* c-Si, carbon at an interstitial site (C_i), charge +1, spin 1/2, about C2v symmetry, nucleus: Si with 1 C at 1.77 Å and 2 Si at 2.29 Å, 1.77 Å from the atom with the most spin: PBEsol on HSE06 geometries (remark: another electronic state than HSE06's) spin-up minus spin-down electron count in the atom's Voronoi cell 0.007 electrons
* 3C-SiC (F-43m, No. 216), oxygen dopant on a carbon site (O_C), 3C polytype, charge +1, spin 1/2, about Td symmetry, nucleus: Si with 4 C at 1.87 to 1.89 Å, 3.09 Å from the atom with the most spin, mean of 12 alike: HSE06 (remark: the cell is far too small for this state) spin-up minus spin-down electron count in the atom's Voronoi cell 0.010 electrons, p-projected spin magnetization within the atom's PAW sphere 0.002 electrons, integrated d spin density inside the atomic PAW sphere 0.001 electrons